DFT results

r²SCAN gives Cs3K3Pd2PtC6 (space group C2) a shear modulus μ of 14 GPa and an E of 38 GPa.

Boltzmann equation in PET-MAD, on a structure that the potential relaxed and DFT didn't gives Cs2TlCuTiTe4 (space group P212121) (temperature: 300) a coherence (tunnelling) conductivity normalised to total κL at room temperature (BTE, MLIP force constants) of 41.81 %, a relative contribution of four-phonon processes to the scattering of heat-carrying modes at room temperature, from the Boltzmann transport equation with a machine-learned potential of 13.6 %, a Λ50 at room temperature (phonon BTE, MLIP) of 10.5 nm, a lattice thermal conductivity κa at room temperature (Boltzmann transport, ML potential) of 0.19 W/(m·K), a BTE-calculated LTC along the b axis at room temperature using a machine-learning force field (MLFF) of 0.31 W/(m·K) and a κL,c(300 K) from MLIP + phonon BTE of 0.17 W/(m·K).

the Boltzmann equation for a metal (r2SCAN, scaled by Ziman's formula, with PBEsol's spin-orbit correction) gives PtSe (space group R-3m) (spin-orbit: if heavy) a phonon-limited resistivity at 77 K from the Ziman formula (r2SCAN, including any spin-orbit correction) of 3.82 μΩ cm.

HSE gives AgCuAl2S4 (space group I-42m) a calculated bandgap of 2.6 eV.

r²SCAN gives a (001) slab of Fe2AlGe2 (space group P-4c2) an electron work function of 4.5 eV.

r²SCAN predicts that Ti2NbWC4 (space group Cmmm) has a cell volume per atom of 10 Å^3/atom.

r²SCAN predicts that filled skutterudite PrOs4P12 has a vF (rms) of 2.40 10⁵ m/s.

r²SCAN predicts that Sc2Co (space group I4/mcm) has a mass per unit volume of 4.40 g/cm3, an energy above the lowest-energy combination of other phases of 63 meV/atom and a DOS at the Fermi level of 0.97 per eV per atom.